Benchmark for wurtzite BeO

### Debye temperature
| source | value | notes |
|---|---|---|
| r2SCAN meta-GGA | 1276 K | calculated |
| DFT-LDA | 1264 K | calculated |
| rVV10 | 1245 K | calculated |
| vdW-DF-cx | 1233 K | calculated |
| LAK | 1298 K | calculated |
| RPBE | 1221 K | calculated |
| DFT (PBEsol) | 1237 K | calculated |
| BLYP | 1252 K | calculated |
| BEEF-vdW | 1257 K | calculated |
| revPBE | 1223 K | calculated |
| HSE06 hybrid DFT | 1283 K | calculated |
| PBE0 | 1283 K | calculated |
| DFT (PBE) | 1237 K | calculated |
| PBE+D3 | 1250 K | calculated |
| measured | 1173 K | - |

### Lattice constant c
| source | value | notes |
|---|---|---|
| HSE06 hybrid DFT | 4.363 Å | calculated |
| LAK | 4.39 Å | calculated |
| HSEsol | 4.338 Å | calculated |
| r2SCAN meta-GGA | 4.375 Å | calculated |
| DFT (PBE) | 4.407 Å | calculated |
| PBE+D3 | 4.37 Å | calculated |
| DFT (PBEsol) | 4.378 Å | calculated |
| HSE06+D3 | 4.327 Å | calculated |
| PBE0 | 4.36 Å | calculated |
| rev-vdW-DF2 | 4.395 Å | calculated |
| optB88-vdW | 4.398 Å | calculated |
| vdW-DF3-opt2 | 4.389 Å | calculated |
| revPBE+D3 | 4.361 Å | calculated |
| DFT-LDA | 4.329 Å | calculated |
| measured | 4.34 Å | bromellite, wurtzite type |
| measured | 4.38 Å | wurtzite |
| measured | 4.384 Å | hexagonal |
| measured | 4.401 Å | hexagonal |

### C66
| source | value | notes |
|---|---|---|
| r2SCAN+D3 | 171 GPa | calculated |
| PBE0 | 168 GPa | calculated |
| DFT-LDA | 165 GPa | calculated |
| HSE06 hybrid DFT | 168 GPa | calculated |
| MS2 | 168 GPa | calculated |
| r2SCAN meta-GGA | 168 GPa | calculated |
| revPBE | 151 GPa | calculated |
| rev-vdW-DF2 | 159 GPa | calculated |
| HSE06+D3 | 172 GPa | calculated |
| PBE+D3 | 160 GPa | calculated |
| DFT (PBE) | 156 GPa | calculated |
| BLYP | 160 GPa | calculated |
| DFT (PBEsol) | 156 GPa | calculated |
| vdW-DF-cx | 155 GPa | calculated |
| measured | 167 GPa | hexagonal |